First-principles data

crystal, space group, case, method, remark, result
CuY₂Se, "R3̄m, #166", "neutral antisite Cu on the Y sublattice, 28 atoms per supercell", PBEsol, -, density of states within about 0.4 eV of the Fermi level 0.718 states/eV per atom
V₄Sr₅O₁₅, "P3̄m1, #164", -, PBEsol, -, mean electron mass 0.90 electron masses
Ag₅Lu, "C2/m, #12", -, r2SCAN, -, lattice constant a 9.467 Å; lattice constant b 4.112 Å; lattice constant c 6.040 Å; density 10.61 g/cm³; mean distance to the nearest neighbour 2.931 Å; β of the conventional cell 108.0 °
chalcopyrite CuBS₂, -, "Fe on the B site, 1 out of 8", PBEsol, "doubtful: the moment doesn't fit the electron count, so bands are partly filled on this k-mesh", net spin moment of the cell 4.12 μB; largest spin moment on one atom 2.837 μB
HgBr₂, "P3̄m1, #164", "2D slab, 3L", HSE06+D3, -, cleavage energy 0.15 J/m²
AlAg₂Y₃, "P4/mmm, #123", "(110)-oriented surface, 7.5 Å slab", r2SCAN, -, density of states within about 0.2 eV of the Fermi level 1.022 states/eV per atom
Sc₃Li₅, "Cmmm, #65", -, HSE12s, -, elastic Debye temperature 264.7 K
InMg₂N, "P6₃/mmc, #194", -, PET-OMAD-S (machine-learned potential), -, bulk modulus 64 GPa
zircon-type CrPrO₄, -, "(110)-oriented surface, 5.1 Å slab", PBEsol+SOC, -, surface energy 0.66 J/m²
Au₃Pt, "P4/mmm, #123", "(110)-oriented surface, 8.1 Å slab", r2SCAN+rVV10, -, density of states within about 0.2 eV of the Fermi level 0.394 states/eV per atom
ordered ZrSi₀.₅Ge₀.₅O₄, "I4̄m2, #119", -, HSE06+BSE, -, binding energy of the lowest direct exciton 0.846 eV; energy of the lowest bright exciton 5.942 eV; refractive index at 589 nm with excitons 2.069
Mg2CdN2, I4/mmm, -, PET-OMAD-S (machine-learned potential), -, volume 12.8 Å³ per atom
Ag₃Au₂, "C2/m, #12", "neutral interstitial B atom, Ag-rich limit, 30-atom supercell", r2SCAN+SOC, doubtful: it includes the strain energy of another functional's geometry, defect formation energy 1.95 eV
SmRuGe, P4/nmm, "(100) surface, 4.3 Å film", PBEsol, -, work function 3.43 eV
CoFe₃Ta₂, -, "(101̄0)-oriented slab, with a thickness of about 12 Å, orientation given in the ordered crystal's own axes", HSE03, doubtful, work function 4.33 eV
CdCa₂I₆, "P3̄1m, #162", "neutral Ca self-interstitial, 27-atom supercell, elemental reference states", r2SCAN+D3(BJ), doubtful, defect formation energy -0.42 eV